NiAuSb4 (P21/c, No. 14)
functional: r2SCAN meta-GGA
transport spin polarization (negative if minority spins dominate): 0.00 %
minimum plasma frequency over all directions: 4.05 eV
largest plasma energy ħω_p along any direction: 4.27 eV
ρ × λ: 16.9 10⁻¹⁶ Ω m²
ρλ along the best axis: 15.8 10⁻¹⁶ Ω m²
ρ × λ (worst-case axis): 17.8 10⁻¹⁶ Ω m²